Within r2SCAN+rVV10, an N atom (in C2H6N; bonded to 2 C, and to Ge of the surface) of the adsorbed product of the step SiMe3(NMe2) → SiMe3* + NMe2* on p(2×2) asymmetric-dimer reconstruction of clean Ge(100) (at a coverage of 0.78/nm²) (remark: the product may have lower forms) is found to have a N-C bond distance of 1.45 Å, an adsorbate–surface N–Ge bond length of 1.87 Å and a z coordinate relative to the highest non-hydrogen atom of the slab without adsorbate of 1.3 Å.
An N atom (in C4H12NSi; bonded to 2 C and Si; accepting an H bond from O) of the adsorbed product of the step O-H* + SiMe2(NMe2)2 → O-SiMe2(NMe2)* + HNMe2 on α-Al2O3 (0001) (hydroxylated, bridging OH: 15.3 nm⁻²) (at a coverage of 0.73/nm²) was studied in r2SCAN+rVV10 (remark: the product may have lower forms), where its N-C bond distance equals 1.46 Å, its N-Si bond distance equals 1.76 Å, its acceptor···H separation in the H bond accepted from O–H equals 1.68 Å and its z coordinate relative to the highest non-hydrogen atom of the slab without adsorbate equals 2.4 Å.
An N atom (in C8H19MoN2O; bonded to C and Mo; accepting an H bond from O) of the adsorbed product of the step O-Mo(NtBu)2(NMe2)* + H2O → O-Mo(NtBu)2(OH)* + HNMe2 (earlier: Mo(NtBu)2(NMe2)2 binds at O-H and loses NMe2 as HNMe2) on α-cristobalite SiO2(101) with 4.9 Q³ silanols/nm² (at a coverage of 0.61/nm²) was studied in r2SCAN+rVV10 (remark: the product may have lower forms), where its N-C bond distance equals 1.45 Å, its N-Mo bond distance equals 1.75 Å, its acceptor···H separation in the H bond accepted from O–H equals 2.20 Å and its z coordinate relative to the highest non-hydrogen atom of the slab without adsorbate equals 2.1 Å.
An N atom (bonded to 2 C, and to 2 Mo of the surface) of intact adsorbed pyridine on p(2×1)-O/Mo(110) (0.5 ML, threefold hollow) (at a coverage of 0.89/nm²) was studied in r2SCAN+rVV10, where its N-C bond distance equals 1.35 Å, its shortest N–Mo_surf bond distance equals 2.34 Å, its distance from N to the farthest surface Mo atom bonded to it equals 2.57 Å and its z coordinate relative to the highest non-hydrogen atom of the slab without adsorbate equals 1.0 Å.